Computed values

Formula & Symmetry & Method & Computed band-gap energy [eV] \\
\hline
CaCN$_{2}$ & R$\bar{3}$m & HSE06 hybrid DFT & 4.82 \\